With r²SCAN, we obtain for Nb substituting for Te in Li2ZrTeO6 in R3 (1 in 4) an a-axis length of 5.170 Å, a cell parameter along the c axis of 13.95 Å, a mean dopant-site bond length (CN = 6) of 1.985 Å and a relative change in volume per atom of 0.719 %.

Calculations on a substitutional Li impurity (LiFe) in bcc iron in Im3̄m (with 3.12% lithium) with PBE yield an a-axis length of 2.831 Å, a mean dopant-site bond length (CN = 8) of 2.457 Å and a relative change in volume per atom of -0.152 %.